With HSE06, we obtain for ZnO [Pbca] an a of 5.494 Å, a unit cell dimension b of 6.452 Å, a c-axis lattice parameter of 5.646 Å, a ρ$_{calc}$ of 5.402 g/cm3, a mean NN distance of 1.946 Å and a closest atom–atom distance of 1.946 Å. In experiments on ZnO (hexagonal, P63mc), the density is 5.66 g/cm³. Calculations on BaNiGe$_2$ (11$\bar{2}$0) [R$\bar{3}$m] (4.1 Å thin film) with HSE06 (remark: doubtful: it includes the strain energy of another functional's geometry) yield a surface formation energy of 0.75 J m-2. Calculations on B substituting for Ge in Cu2GeS3 [Imm2] (1 in 5) with HSE06 (remark: doubtful: it includes the strain energy of another functional's geometry) yield a substitutional energy of 0.50 eV. With PET-MAD-S 1.6 (machine-learned potential), we obtain for Sc$_4$GeTe$_4$ [C2/m] an arithmetic mean of the Voigt and Reuss shear moduli of 34.59 GPa, a polycrystalline Young's modulus (Hill) of 82.70 GPa, a polycrystalline Poisson's ratio ν (Hill average) of 0.196, a v$_L$ (polycrystal) of 4.182 km s⁻¹, a transverse elastic wave velocity in the polycrystal of 2.573 km s⁻¹ and a Debye temperature from elastic wave velocities of 282.0 K. Calculations on a Sr dopant on an In site in InTe [Fm$\bar{3}$m] (on 1 of 16 sublattice sites) with PBEsol yield a substitutional energy of -2.11 eV. With r2SCAN, we obtain for a neutral C interstitial in Zr4Ag [I4/mmm] (25-atom cell, Zr-rich) a ΔE$_f$ of -1.64 eV. With r2SCAN+rVV10, we obtain for the (100) surface of RbNa2NiO2 [I4/mmm] (9.3 Å film) (remark: doubtful: it includes the strain energy of another functional's geometry) a surface formation energy of 0.41 J m-2. Calculations on ScIBr [P21/m] with rVV10 yield a volume per atom of 30.2 Å³/atom.